First-principles data

* MnPt2Al (space group P4/mmm), (110) surface, 8.0 Å film: r²SCAN (remark: not the ground state) total magnetic moment per atom 1.10 μB per atom
* Hf2MoO6 (space group C2/m): PBEsol total magnetic moment per atom 0.22 μB per atom
* Fe4CoAl, slab cut parallel to the (110) plane, approximately 8 Å thick, with Sn on the outermost Al sites: r²SCAN total magnetic moment per atom 2.07 μB per atom
* CeLuGa2O6 (space group No. 155): HSE06 total magnetic moment per atom 0.10 μB per atom
* CrAl3, slab cut parallel to the (0001) plane, ≈9-Å-thick layer: r²SCAN total magnetic moment per atom 0.78 μB per atom
* PdNi3 (space group C2/m), (010) surface, 5.2 Å film: HSE06 (remark: doubtful: the cells may be in different spin or electronic states, so their differences needn't come from the stated change) total magnetic moment per atom 0.86 μB per atom
* Ti3In2 (space group No. 166), (0001) surface, film thickness 4.9 Å: PBEsol total magnetic moment per atom 0.42 μB per atom
* half-Heusler TmPtSb: HSE06 total magnetic moment per atom 0.63 μB per atom
* Hf2VS4Se2 (space group C2/m), sheet, 2 layers: HSEsol total magnetic moment per atom 0.11 μB per atom
* K3CrH6 (space group No. 225), (110) surface, film thickness 11.9 Å: r²SCAN total magnetic moment per atom 0.30 μB per atom
* Fe2Co5Ge (space group No. 55): PBEsol total magnetic moment per atom 1.34 μB per atom
* CuNiCo6Al4 (space group No. 139): r²SCAN (remark: doubtful: the cells may be in different spin or electronic states, so their differences needn't come from the stated change) total magnetic moment per atom 0.47 μB per atom
* Co4Pt5Zn (space group No. 123), (110) surface, film thickness 7.6 Å: PBEsol total magnetic moment per atom 0.94 μB per atom
* CrPd3Cu3 (space group No. 176), (0001) surface, film thickness 8.8 Å: HSE06 (remark: not the ground state) total magnetic moment per atom 0.66 μB per atom
* RbMoPO5Cl (space group P4/nmm): SOGGA total magnetic moment per atom 0.11 μB per atom
* Cr2Rh3Pt4 (space group No. 12): MGGAC (remark: not the ground state; doubtful) total magnetic moment per atom 0.42 μB per atom
* Sc2FeIn (space group P4/mmm), (110) surface, 6.7 Å film: LDA total magnetic moment per atom 0.34 μB per atom
* VSnPt2Se8 (space group C2/m): HSE06 total magnetic moment per atom 0.16 μB per atom
* monoclinic FeAsO4 (space group P21/c): HSE06 (remark: not the ground state) total magnetic moment per atom 0.83 μB per atom
* MnS2O6F2 (space group No. 147): LDA+U total magnetic moment per atom 0.45 μB per atom
* Mn3Ru2CoAs3 (space group Amm2), (010) surface, 16.5 Å film: r²SCAN total magnetic moment per atom 1.46 μB per atom
* RhCo6Pd (space group Amm2): BEEF-vdW total magnetic moment per atom 1.40 μB per atom
* Mn2Fe2Pd3Ni (space group No. 22): BEEF-vdW total magnetic moment per atom 1.87 μB per atom
* Ni2Pd2CuAg (space group P-1): PBEsol total magnetic moment per atom 0.23 μB per atom
* Fe8Pt (space group No. 139): HISS total magnetic moment per atom 2.58 μB per atom
* KNaSmNbO5 (space group P4/nmm), (100) surface, 8.5 Å film: PBEsol total magnetic moment per atom 0.56 μB per atom
* NpH2 (space group No. 225): vdW-DF2 (remark: not the ground state) total magnetic moment per atom 1.35 μB per atom
* Cr2CoGe (space group No. 216): PBEsol (remark: doubtful) total magnetic moment per atom 0.26 μB per atom
* Zr5MnSb2 (space group No. 140): PBEsol total magnetic moment per atom 0.14 μB per atom
* MoCr (space group No. 227), (001) surface, film thickness 12.0 Å: HSE06 (remark: doubtful) total magnetic moment per atom 0.42 μB per atom
* VCoAs (space group No. 62), (001) surface, film thickness 6.8 Å: LDA total magnetic moment per atom 0.18 μB per atom
* Co3PtNi2, slab cut parallel to the (001) plane, approximately 10 Å thick, with Ru on the outermost Co sites: r²SCAN total magnetic moment per atom 1.30 μB per atom